Computed values

Compound, System, Functional, Remark, Result
HF + Ge(OH)(SiH3)3 reaction yielding GeF(OH)(SiH3)2 + SiH4 in water, "1 M in pure H2O, no dissociation, no explicit solvent waters", PBE0-D3(BJ)/SMD//B3LYP-D4, checked against only a few measurements; the continuum hydrates HF too weakly, reaction Gibbs energy Δ_rG at 25 °C -38.2 kJ/mol
HOCl + Ge(OH)2(SiH3)2 reaction yielding HCl + Ge(OH)2(SiH3)(OSiH3) in water, "1 M in pure H2O, no dissociation, no explicit solvent waters", LC-ωPBE-D3(BJ)/SMD//B3LYP-D4, checked against only a few measurements, reaction Gibbs energy Δ_rG at 25 °C -368.9 kJ/mol
the aqueous reaction HF + Si(GeH3)2(SiH3)(SiH2OH) → SiH2F(OH) + SiH(GeH3)2(SiH3), "undissociated molecules at 1 mol/L in pure water, no explicit solvent", PBE0-D3(BJ)/SMD//B3LYP-D4, checked against only a few measurements; the continuum hydrates HF too weakly, reaction Gibbs energy Δ_rG at 25 °C -113.4 kJ/mol
the aqueous reaction Si(NH2)3(NHCH3) + H2O → CH3(NH2) + Si(OH)(NH2)3, "undissociated molecules at 1 mol/L in pure water, no explicit solvent", LC-ωPBE-D3(BJ)/SMD//B3LYP-D4, checked against only a few measurements, reaction Gibbs energy Δ_rG at 25 °C -53.8 kJ/mol
SiF2(OSiH3)2 + NH3 reaction yielding SiF2(NH2)(OSiH3) + SiH3(OH) in water, "1 M in pure H2O, no dissociation, no explicit solvent waters", ωB97M-V/C-PCM//B3LYP-D4, checked against only a few measurements, reaction Gibbs energy Δ_rG at 25 °C 47.1 kJ/mol
the aqueous reaction HF + Si(OH)2(OSiH3)2 → SiH3(OH) + SiF(OH)2(OSiH3), "undissociated molecules at 1 mol/L in pure water, no explicit solvent", PBE0-D3(BJ)/SMD//B3LYP-D4, checked against only a few measurements; the continuum hydrates HF too weakly, reaction Gibbs energy Δ_rG at 25 °C -24.6 kJ/mol
the aqueous reaction Si(CH3)3(OSi(OH)3) + H2SO4 → Si(CH3)3(OS(O)2(OH)) + Si(OH)4, "undissociated molecules at 1 mol/L in pure water, no explicit solvent", ωB97M-V/C-PCM//B3LYP-D4, checked against only a few measurements, reaction Gibbs energy Δ_rG at 25 °C -2.8 kJ/mol
the aqueous reaction HF + Ge(OH)3(OSiH3) → SiH3(OH) + GeF(OH)3, "undissociated molecules at 1 mol/L in pure water, no explicit solvent", r2SCAN-D4/SMD//B3LYP-D4, checked against only a few measurements; the continuum hydrates HF too weakly, reaction Gibbs energy Δ_rG at 25 °C -24.2 kJ/mol
H2O2 + Ga(OH)2(SbH2)(H2O) reaction yielding H2O + Ga(OH)2(OSbH2)(H2O) in water, "1 M in pure H2O, no dissociation, no explicit solvent waters", LC-ωPBE-D3(BJ)/SMD//B3LYP-D4, checked against only a few measurements, reaction Gibbs energy Δ_rG at 25 °C -346.4 kJ/mol
aqueous reaction HF + H14Si9 (SMILES [SiH2]1[SiH]2[SiH2][SiH]3[SiH2][SiH]1[SiH2][SiH]3[SiH2]2) → H15FSi9 (SMILES F[SiH]1[SiH2][SiH]2[SiH2][SiH]([SiH3])[SiH2][SiH]1[SiH2]2), "1 M in pure H2O, no dissociation, no explicit solvent waters", DLPNO-CCSD(T)/CBS//B3LYP-D4 plus ωB97M-V/SMD solvation, checked against only a few measurements; the continuum hydrates HF too weakly, reaction Gibbs energy Δ_rG at 25 °C -58.0 kJ/mol
HF + GeH2F(GeH3) reaction yielding GeHF2(GeH3) + H2 in water, "1 M in pure H2O, no dissociation, no explicit solvent waters", ωB97M-V/SMD//B3LYP-D4, checked against only a few measurements; the continuum hydrates HF too weakly, reaction Gibbs energy Δ_rG at 25 °C -44.1 kJ/mol; electronic energy of reaction -41.9 kJ/mol
reaction of Zr(OH)3(NHZr(OH)3) with HF in water to yield Zr(OH)3(NH2) and ZrF(OH)3, "1 M in pure H2O, no dissociation, no explicit solvent waters", DLPNO-CCSD(T)/CBS//B3LYP-D4 plus ωB97M-V/SMD solvation, checked against only a few measurements; the continuum hydrates HF too weakly, reaction Gibbs energy Δ_rG at 25 °C -128.6 kJ/mol
aqueous reaction HF + H6O5Si3 (SMILES O[Si]1(O)O[SiH2]O[SiH2]O1) → SiF(OH)2(OSiH2OSiH2OH), "1 M in pure H2O, no dissociation, no explicit solvent waters", ωB97M-V/SMD//B3LYP-D4, checked against only a few measurements; the continuum hydrates HF too weakly, reaction Gibbs energy Δ_rG at 25 °C -20.4 kJ/mol; electronic energy of reaction -56.4 kJ/mol
SiHF2(GeH3) + H2O reaction yielding SiHF2(OH) + GeH4 in water, "1 M in pure H2O, no dissociation, no explicit solvent waters", ωB97M-V/SMD//B3LYP-D4, checked against only a few measurements, reaction Gibbs energy Δ_rG at 25 °C -117.0 kJ/mol; electronic energy of reaction -101.5 kJ/mol
HCl + In(OH)2(AsH2)(H2O) reaction yielding AsH3 + InCl(OH)2(H2O) in water, "1 M in pure H2O, no dissociation, no explicit solvent waters", DLPNO-CCSD(T)/CBS//B3LYP-D4 plus ωB97M-V/SMD solvation, checked against only a few measurements, reaction Gibbs energy Δ_rG at 25 °C -48.8 kJ/mol
HCl + Si(NH2)3(NHSiH3) reaction yielding SiH3(NH2) + SiCl(NH2)3 in water, "1 M in pure H2O, no dissociation, no explicit solvent waters", PBE0-D3(BJ)/SMD//B3LYP-D4, checked against only a few measurements, reaction Gibbs energy Δ_rG at 25 °C -47.6 kJ/mol
HCl + Ge(OH)2(GeH3)2 reaction yielding GeH4 + GeCl(OH)2(GeH3) in water, "1 M in pure H2O, no dissociation, no explicit solvent waters", ωB97M-V/SMD//B3LYP-D4, checked against only a few measurements, reaction Gibbs energy Δ_rG at 25 °C -62.5 kJ/mol; electronic energy of reaction -60.1 kJ/mol
the aqueous reaction HF + Si(OH)3(OSiF3) → SiF3(OH) + SiF(OH)3, "undissociated molecules at 1 mol/L in pure water, no explicit solvent", ωB97M-V/C-PCM//B3LYP-D4, checked against only a few measurements, reaction Gibbs energy Δ_rG at 25 °C -31.2 kJ/mol
HF + GeHF2(SiH3) reaction yielding GeHF3 + SiH4 in water, "1 M in pure H2O, no dissociation, no explicit solvent waters", PBE0-D3(BJ)/SMD//B3LYP-D4, checked against only a few measurements; the continuum hydrates HF too weakly, reaction Gibbs energy Δ_rG at 25 °C -32.7 kJ/mol
formation of P(O)(OH)2(OGeF(OH)2) and Ge(OH)4 from H3PO4 and Ge(OH)3(OGeF(OH)2) in water, "1 M in pure H2O, no dissociation, no explicit solvent waters", r2SCAN-D4/SMD//B3LYP-D4, checked against only a few measurements, reaction Gibbs energy Δ_rG at 25 °C 2.9 kJ/mol
aqueous reaction H3PO4 + Si(OH)3(NHSi(OH)3) → Si(OH)3(NH2) + Si(OH)3(OP(O)(OH)2), "1 M in pure H2O, no dissociation, no explicit solvent waters", r2SCAN-D4/SMD//B3LYP-D4, checked against only a few measurements, reaction Gibbs energy Δ_rG at 25 °C -34.2 kJ/mol
H2O2 + Ge(OH)2(OGeH3)2 reaction yielding Ge(OH)2(OOH)(OGeH3) + GeH3(OH) in water, "1 M in pure H2O, no dissociation, no explicit solvent waters", LC-ωPBE-D3(BJ)/SMD//B3LYP-D4, checked against only a few measurements, reaction Gibbs energy Δ_rG at 25 °C 19.6 kJ/mol
H2O2 + Zr(OH)3(NHZrF3) reaction yielding ZrF3(OOH) + Zr(OH)3(NH2) in water, "1 M in pure H2O, no dissociation, no explicit solvent waters", PBE0-D3(BJ)/SMD//B3LYP-D4, checked against only a few measurements, reaction Gibbs energy Δ_rG at 25 °C -61.2 kJ/mol
the aqueous reaction H2O2 + GeH4 → H2O + GeH3(OH), "undissociated molecules at 1 mol/L in pure water, no explicit solvent", DLPNO-CCSD(T)/CBS//B3LYP-D4 plus ωB97M-V/SMD solvation, checked against only a few measurements, reaction Gibbs energy Δ_rG at 25 °C -365.7 kJ/mol
HF(aq) + Al(OH)2(OAlF(OH)(H2O))(H2O)(aq) → AlF2(OH)(H2O)(aq) + Al(OH)3(H2O)(aq), "1 M in pure H2O, no dissociation, no explicit solvent waters", ωB97M-V/SMD//B3LYP-D4, checked against only a few measurements; the continuum hydrates HF too weakly, reaction Gibbs energy Δ_rG at 25 °C -19.5 kJ/mol; electronic energy of reaction -2.6 kJ/mol
reaction SiF3(CH3) + H3PO4 → CH4 + SiF3(OP(O)(OH)2) in water, "1 M in pure H2O, no dissociation, no explicit solvent waters", r2SCAN-D4/SMD//B3LYP-D4, checked against only a few measurements, reaction Gibbs energy Δ_rG at 25 °C -61.7 kJ/mol
the aqueous reaction H2SO4 + Hf(OH)3(OHf(OH)3) → S(O)2(OH)(OHf(OH)3) + Hf(OH)4, "undissociated molecules at 1 mol/L in pure water, no explicit solvent", ωB97M-V/C-PCM//B3LYP-D4, checked against only a few measurements, reaction Gibbs energy Δ_rG at 25 °C 9.6 kJ/mol
reaction Si(NH2)3(NHSiF3) + H3PO4 → SiF3(NH2) + Si(NH2)3(OP(O)(OH)2) in water, "1 M in pure H2O, no dissociation, no explicit solvent waters", r2SCAN-D4/SMD//B3LYP-D4, checked against only a few measurements, reaction Gibbs energy Δ_rG at 25 °C -78.3 kJ/mol
reaction of Si(OH)3(OSi(OH)3) with HF in water to yield SiF(OH)3 and Si(OH)4, "1 M in pure H2O, no dissociation, no explicit solvent waters", DLPNO-CCSD(T)/CBS//B3LYP-D4 plus ωB97M-V/SMD solvation, checked against only a few measurements; the continuum hydrates HF too weakly, reaction Gibbs energy Δ_rG at 25 °C -33.4 kJ/mol
HF + Ge(SiH3)3(OSiH3) reaction yielding GeF(SiH3)2(OSiH3) + SiH4 in water, "1 M in pure H2O, no dissociation, no explicit solvent waters", r2SCAN-D4/SMD//B3LYP-D4, checked against only a few measurements; the continuum hydrates HF too weakly, reaction Gibbs energy Δ_rG at 25 °C -52.0 kJ/mol
the aqueous reaction Si(OH)2(NH2)(NHSiH3) + H2O → SiH3(NH2) + Si(OH)3(NH2), "undissociated molecules at 1 mol/L in pure water, no explicit solvent", PBE0-D3(BJ)/SMD//B3LYP-D4, checked against only a few measurements, reaction Gibbs energy Δ_rG at 25 °C -35.5 kJ/mol
conversion of H3PO4 and GaCl2(SbH2)(H2O) to P(O)(OH)2(OGaCl2(H2O)) and SbH3 in aqueous medium, "1 M in pure H2O, no dissociation, no explicit solvent waters", DLPNO-CCSD(T)/CBS//B3LYP-D4 plus ωB97M-V/SMD solvation, checked against only a few measurements, reaction Gibbs energy Δ_rG at 25 °C -17.2 kJ/mol